Computed values

[PET-OMat-S+D3(BJ) (machine-learned potential)] K2HgGeSe4 [I-42m]: average volume per atom = 27.1 Å3/atom
[BEEF-vdW] La2O(110) surface [P4/mmm], film 10.2 angstroms in thickness (remark: doubtful: it includes the strain energy of another functional's geometry): γ_surf = 0.72 J m-2
[WC] aluminium diboride (AlB2) [P6/mmm], (11-20) facet, film 9.0 angstroms in thickness: theoretical E_gap = 0.00 eV
[r²SCAN] CaPt3Si [I4mm], (100) surface, 8.0 Å film (remark: doubtful): density of electronic states g(E) within roughly 0.2 eV on either side of the Fermi level = 0.353 states/eV per atom
[r²SCAN] tantalum diboride (TaB2) [I41/amd], (100) facet, film 7.9 angstroms in thickness: mean nearest-neighbour distance = 1.974 Å, geometric slab thickness excluding atomic radii = 6.449 Å, minimum distance between any two atoms = 1.756 Å
[vdW-DF-cx] ZnAu3Y4(110) surface [P4/mmm], film 5.0 angstroms in thickness: density of electronic states g(E) within roughly 0.2 eV on either side of the Fermi level = 1.006 states/eV per atom
[LDA] CdPb4S3Se2(11-20) surface [R3m], film 8.3 angstroms in thickness: CBM depth below vacuum = 3.69 eV
[r²SCAN] Sn3Sb2As [I4/mmm], neutral tin on the arsenic site, periodic cell with 30 atoms: density of electronic states g(E) within roughly 0.4 eV on either side of the Fermi level = 0.425 states/eV per atom
[HSEsol] CuTi2H2(100) surface [I4/mmm], film 9.3 angstroms in thickness: workfunction = 3.84 eV
[r2SCAN+D3(BJ)-ATM] Pt2La3Ge4(010) surface [C2/m], film 8.7 angstroms in thickness: workfunction = 3.68 eV
[PBEsol] ScCoBN [P4/nmm]: density of electronic states g(E) within roughly 0.4 eV on either side of the Fermi level = 0.364 states/eV per atom
[PBEsol] URuSn [P31m], neutral Sn vacancy, 27-atom cell, from the pure elements: defect formation enthalpy ΔH_f = 1.37 eV